r2SCAN predicts that the Mössbauer signal from 197Au nuclei in Au2MnPd5 [Pbam] has an Au quadrupole splitting of -0.46 mm/s, a principal EFG component V_zz at the Au site of -4.27 ×10²¹ V/m² and an Au-site field-gradient asymmetry parameter of 0.21.
r2SCAN predicts that the 193Ir Mössbauer spectrum of Ir2AuBe3 [P4/mmm] has an Ir quadrupole splitting of 1.03 mm/s, a principal EFG component V_zz at the Ir site of 6.71 ×10²¹ V/m² and an Ir-site field-gradient asymmetry parameter of 0.00.
r2SCAN gives the Mössbauer signal from 193Ir nuclei in GaIr4Zn2Zr [P4/mmm] an Ir quadrupole splitting of 0.66 mm/s, a principal EFG component V_zz at the Ir site of 4.16 ×10²¹ V/m² and an Ir-site field-gradient asymmetry parameter of 0.46.
r2SCAN gives the Mössbauer signal from 197Au nuclei in Au2In3Pd2 [Cmmm] an Au quadrupole splitting of 1.24 mm/s, a principal EFG component V_zz at the Au site of 10.5 ×10²¹ V/m² and an Au-site field-gradient asymmetry parameter of 0.86.
r2SCAN gives the Mössbauer signal from 197Au nuclei in AuFeLa4 [C2/c] an Au quadrupole splitting of -1.47 mm/s, a principal EFG component V_zz at the Au site of -12.2 ×10²¹ V/m² and an Au-site field-gradient asymmetry parameter of 0.92.
r2SCAN predicts that the Mössbauer signal from 193Ir nuclei in Ag2IrNa3O6 [C2/m] has an Ir quadrupole splitting of 0.31 mm/s, a principal EFG component V_zz at the Ir site of 1.99 ×10²¹ V/m² and an Ir-site field-gradient asymmetry parameter of 0.11.
r2SCAN predicts that the Mössbauer signal from 193Ir nuclei in IrMoRhV [Pmmm] has an Ir quadrupole splitting of 0.62 mm/s, a principal EFG component V_zz at the Ir site of 3.84 ×10²¹ V/m² and an Ir-site field-gradient asymmetry parameter of 0.49.
r2SCAN+rVV10 gives the Mössbauer signal from 197Au nuclei in AsAuO2 [C2] an Au quadrupole splitting of -4.42 mm/s, a principal EFG component V_zz at the Au site of -41.3 ×10²¹ V/m² and an Au-site field-gradient asymmetry parameter of 0.23.
r2SCAN+rVV10 predicts that the Mössbauer signal from 197Au nuclei in AuCaLaSe3 [Cmcm] has an Au quadrupole splitting of 1.28 mm/s, a principal EFG component V_zz at the Au site of 10.9 ×10²¹ V/m² and an Au-site field-gradient asymmetry parameter of 0.81.
r2SCAN+rVV10 predicts that the Mössbauer signal from 193Ir nuclei in Ag2Ba8Ir [C2/m] has an Ir quadrupole splitting of -0.76 mm/s, a principal EFG component V_zz at the Ir site of -4.65 ×10²¹ V/m² and an Ir-site field-gradient asymmetry parameter of 0.61.
r2SCAN gives the Mössbauer signal from 193Ir nuclei in IrRu2Y3 [P4/mmm] an Ir quadrupole splitting of -0.94 mm/s, a principal EFG component V_zz at the Ir site of -6.10 ×10²¹ V/m² and an Ir-site field-gradient asymmetry parameter of 0.00.
r2SCAN gives the Mössbauer signal from 197Au nuclei in Au2F5 [C2/c] an Au quadrupole splitting of -1.99 mm/s, a principal EFG component V_zz at the Au site of -17.2 ×10²¹ V/m² and an Au-site field-gradient asymmetry parameter of 0.74.
r2SCAN predicts that the Mössbauer signal from 197Au nuclei in AgAu2Cu [P4/mmm] has an Au quadrupole splitting of 0.61 mm/s, a principal EFG component V_zz at the Au site of 5.77 ×10²¹ V/m² and an Au-site field-gradient asymmetry parameter of 0.00.
r2SCAN predicts that the Mössbauer signal from 197Au nuclei in Au2PtSr8 [C2/m] has an Au quadrupole splitting of -1.25 mm/s, a principal EFG component V_zz at the Au site of -11.6 ×10²¹ V/m² and an Au-site field-gradient asymmetry parameter of 0.29.
r2SCAN predicts that the Mössbauer signal from 197Au nuclei in Ag7Al2Au2 [C2/m] has an Au quadrupole splitting of -1.91 mm/s, a principal EFG component V_zz at the Au site of -17.3 ×10²¹ V/m² and an Au-site field-gradient asymmetry parameter of 0.51.
r2SCAN gives the Mössbauer signal from 193Ir nuclei in CaIrSi2Tc [I-4m2] an Ir quadrupole splitting of 4.65 mm/s, a principal EFG component V_zz at the Ir site of 30.2 ×10²¹ V/m² and an Ir-site field-gradient asymmetry parameter of 0.00.
r2SCAN gives the Mössbauer signal from 197Au nuclei in AuCa2Si3 [Fmmm] an Au quadrupole splitting of 4.03 mm/s, a principal EFG component V_zz at the Au site of 38.0 ×10²¹ V/m² and an Au-site field-gradient asymmetry parameter of 0.03.
r2SCAN gives the 197Au Mössbauer spectrum of Sc8Ru2Au [Imm2] an Au quadrupole splitting of -1.17 mm/s, a principal EFG component V_zz at the Au site of -11.0 ×10²¹ V/m² and an Au-site field-gradient asymmetry parameter of 0.17.
r2SCAN+rVV10 gives the 197Au Mössbauer spectrum of AuSnSe4 [C2/m] an Au quadrupole splitting of -1.19 mm/s, a principal EFG component V_zz at the Au site of -11.2 ×10²¹ V/m² and an Au-site field-gradient asymmetry parameter of 0.12.
r2SCAN gives the Mössbauer signal from 193Ir nuclei in Al3AuHf3Ir2 [P-62m] an Ir quadrupole splitting of 6.83 mm/s, a principal EFG component V_zz at the Ir site of 44.3 ×10²¹ V/m² and an Ir-site field-gradient asymmetry parameter of 0.00.
r2SCAN predicts that the Mössbauer signal from 193Ir nuclei in Ga3IrZr2 [Cm] has an Ir quadrupole splitting of 2.41 mm/s, a principal EFG component V_zz at the Ir site of 13.7 ×10²¹ V/m² and an Ir-site field-gradient asymmetry parameter of 0.96.
r2SCAN gives the Mössbauer signal from 193Ir nuclei in IrPtSi4Y2 [Amm2] an Ir quadrupole splitting of 0.48 mm/s, a principal EFG component V_zz at the Ir site of 3.05 ×10²¹ V/m² and an Ir-site field-gradient asymmetry parameter of 0.28.
r2SCAN+rVV10 gives the Mössbauer signal from 197Au nuclei in Au2SiTe3 [Imm2] an Au quadrupole splitting of 0.48 mm/s, a principal EFG component V_zz at the Au site of 4.41 ×10²¹ V/m² and an Au-site field-gradient asymmetry parameter of 0.36.
r2SCAN gives the Mössbauer signal from 193Ir nuclei in Ge2IrSc2 [P4/mbm] an Ir quadrupole splitting of -0.17 mm/s, a principal EFG component V_zz at the Ir site of -1.10 ×10²¹ V/m² and an Ir-site field-gradient asymmetry parameter of 0.00.
r2SCAN predicts that the 197Au Mössbauer spectrum of SrPdAu4 [F-43m] has an Au quadrupole splitting of -2.60 mm/s, a principal EFG component V_zz at the Au site of -24.5 ×10²¹ V/m² and an Au-site field-gradient asymmetry parameter of 0.00.
r2SCAN predicts that the 193Ir Mössbauer spectrum of Ca2BiIrO6 [P21/c] has an Ir quadrupole splitting of 2.80 mm/s, a principal EFG component V_zz at the Ir site of 15.7 ×10²¹ V/m² and an Ir-site field-gradient asymmetry parameter of 1.
r2SCAN gives the Mössbauer signal from 193Ir nuclei in GaIrMo [I4mm] an Ir quadrupole splitting of 0.81 mm/s, a principal EFG component V_zz at the Ir site of 5.25 ×10²¹ V/m² and an Ir-site field-gradient asymmetry parameter of 0.00.
r2SCAN predicts that the Mössbauer signal from 193Ir nuclei in IrRh3Si4Y2 [P-4m2] has an Ir quadrupole splitting of -0.39 mm/s, a principal EFG component V_zz at the Ir site of -2.54 ×10²¹ V/m² and an Ir-site field-gradient asymmetry parameter of 0.00.
r2SCAN gives the Mössbauer signal from 193Ir nuclei in Al5CuIrLa [Imm2] an Ir quadrupole splitting of -0.36 mm/s, a principal EFG component V_zz at the Ir site of -2.25 ×10²¹ V/m² and an Ir-site field-gradient asymmetry parameter of 0.43.
r2SCAN gives the Mössbauer signal from 193Ir nuclei in Ir2RhSc4 [R-3m] an Ir quadrupole splitting of -0.36 mm/s, a principal EFG component V_zz at the Ir site of -2.37 ×10²¹ V/m² and an Ir-site field-gradient asymmetry parameter of 0.00.
r2SCAN predicts that the Mössbauer signal from 197Au nuclei in Au2Pd4Y [I4/mmm] has an Au quadrupole splitting of -0.78 mm/s, a principal EFG component V_zz at the Au site of -7.37 ×10²¹ V/m² and an Au-site field-gradient asymmetry parameter of 0.00.
r2SCAN gives the Mössbauer signal from 193Ir nuclei in As4IrNi3Y2 [P-4m2] an Ir quadrupole splitting of -1.71 mm/s, a principal EFG component V_zz at the Ir site of -11.1 ×10²¹ V/m² and an Ir-site field-gradient asymmetry parameter of 0.00.